When Co₃Ni₂Cu in P-3m1 is calculated with WC, the formation energy per atom is 0.01 eV atom⁻¹.
When Pb2SSe in R-3m is calculated with DFT (r2SCAN) (remark: doubtful: it includes the strain energy of another functional's geometry), the formation energy per atom is -0.69 eV atom⁻¹.
When ordered Ge₀.₇₅Sn₀.₂₅ in C2/m is calculated with DFT (PBEsol), the formation energy per atom is 0.07 eV atom⁻¹.
When Zn₅HgS₄Se₂ in Cm is calculated with DFT (PBE), the formation energy per atom is -0.69 eV atom⁻¹.
We ran DFT (LDA) on Pd4TeSe7 in R3 and found that its formation energy per atom is -0.31 eV atom⁻¹.
Measurements on MgWO4 (P2/c) find a formation enthalpy of -2.6496 eV/atom (monoclinic, 298 K). When wolframite-type magnesium tungstate is calculated with DFT (r2SCAN), the formation energy per atom is -2.65 eV atom⁻¹.
When TiSn₃S₄Te₂Se₂ in Cm is calculated with DFT (r2SCAN) (remark: doubtful: it includes the strain energy of another functional's geometry), the formation energy per atom is -0.56 eV atom⁻¹.
When Ti₂HfCN₂ in Imm2 is calculated with DFT (PBEsol), the formation energy per atom is -1.59 eV atom⁻¹.